Calculated properties

Calculations on tetragonal Ir2SmGe2 [P4/nmm] with DFT-r2SCAN yield a plasma energy (a) of 4.7 eV and a plasma energy (c) of 2.1 eV.
Calculations on hexagonal Ag2RhCa6 [P-62m] with DFT-r2SCAN yield a phonon energy below which half of the resistivity at 77 K lies of 7.9 meV.
Calculations on In2AlAs3 [I-4m2] (at 300 K) with r²SCAN+rVV10 yield a lattice thermal conductivity of 18 W/(m K), an isotopically pure lattice thermal conductivity of 18 W/(m K), a lattice thermal conductivity in 100 nm grains of 6.3 W/(m K), a lattice thermal diffusivity of 12 mm²/s, an isochoric heat capacity of 1.47 MJ/(m³ K) and a heat capacity weighted anharmonic linewidth percent of frequency of 0.65.
With r²SCAN+SOC, we obtain for hole-type charge carriers in cubic WZnBa2O6 [Fm-3m] a Seebeck coefficient at 600 K (doping 1e+18 per cm³) of 810 μV/K, a Seebeck coefficient at 600 K (doping 1e+19 per cm³) of 611 μV/K, a Seebeck coefficient at 600 K (doping 1e+20 per cm³) of 413 μV/K and a Seebeck coefficient at 600 K (doping 1e+21 per cm³) of 220 μV/K.
Calculations on hole-type charge carriers in monoclinic GaLi5S4 [P21/m] with r²SCAN+SOC yield a highest power factor over relaxation time (300 K) of 6.2 ×10¹⁰ W/(m K² s), a highest power factor over relaxation time (600 K) of 16 ×10¹⁰ W/(m K² s) and a highest power factor over relaxation time (900 K) of 28 ×10¹⁰ W/(m K² s).
Calculations on hole-type charge carriers in tetragonal AlGaCu2S4 [I-4] with HSE06+SOC yield a Seebeck coefficient at 600 K (doping 1e+18 per cm³) of 688 μV/K, a Seebeck coefficient at 600 K (doping 1e+19 per cm³) of 490 μV/K, a Seebeck coefficient at 600 K (doping 1e+20 per cm³) of 302 μV/K and a Seebeck coefficient at 600 K (doping 1e+21 per cm³) of 146 μV/K.
Calculations on Fe3BO6 [Pnma] with r²SCAN+U yield an isochoric specific heat at 298 K of 0.622 J/(g K).
Calculations on tetragonal CdMgGe2P4 [I-4] (T/K = 600) with DFT-r2SCAN yield a lattice thermal conductivity (a) of 6.2 W/(m K), a lattice thermal conductivity (b) of 6.2 W/(m K) and a lattice thermal conductivity (c) of 5.8 W/(m K).
With HSE06+SOC, we obtain for tetragonal ThGeS [I4/mmm] a undoped Seebeck coefficient with scattering by density of states (300 K) of 32 μV/K, a undoped Seebeck coefficient with scattering by density of states (600 K) of 48 μV/K and a undoped Seebeck coefficient with scattering by density of states (900 K) of 51 μV/K.
With DFT-r2SCAN, we obtain for rhombohedral ordered ScSe0.2S0.8 [R-3m] a highest mode slope of 5.3 cm-1/GPa, a highest mode Gruneisen parameter of 1.64, a least Gruneisen parameter of modes from 50 cm-1 of 1.4 and a bulk modulus of 102 GPa.
With r²SCAN+SOC, we obtain for electrons in RbLiS [P4/nmm] a highest power factor over relaxation time (with a coefficient of at least 100 microvolt per K, 600 K) of 6.7 ×10¹⁰ W/(m K² s) and a highest power factor over relaxation time (with a coefficient of at least 100 microvolt per K, 900 K) of 13 ×10¹⁰ W/(m K² s).
Calculations on monoclinic Ag2BaSiSe3S [Cm] with r²SCAN+rVV10 (remark: has imaginary modes; without LO-TO splitting) yield a highest zone-center phonon frequency of 499 cm-1.
With r²SCAN+rVV10, we obtain for salesite (CuIO4H) a mean on site force constant (Cu) of 226 N/m, a mean on site force constant (H) of 244 N/m, a mean on site force constant (I) of 558 N/m and a mean on site force constant (O) of 256 N/m.
Calculations on electrons as charge carriers in rhombohedral Ta2Sr3O8 [R-3m] with HSE06+SOC yield a highest power factor over relaxation time (300 K) of 2.8 ×10¹⁰ W/(m K² s), a highest power factor over relaxation time (600 K) of 7.6 ×10¹⁰ W/(m K² s) and a highest power factor over relaxation time (900 K) of 14 ×10¹⁰ W/(m K² s).
Calculations on Be(OH)2 [P212121] with DFT-r2SCAN yield a highest mode slope of -18.8 cm-1/GPa, a highest mode Gruneisen parameter of -0.29, a least Gruneisen parameter of modes from 50 cm-1 of -0.44 and a bulk modulus of 56 GPa.
With r²SCAN+U, we obtain for monoclinic MnNiNd2O6 [P21/c] (T/K = 300) a frequency below which heat is carried in 100 nm grains (50%) of 71 cm-1 and a frequency below which heat is carried in 100 nm grains (90%) of 240 cm-1.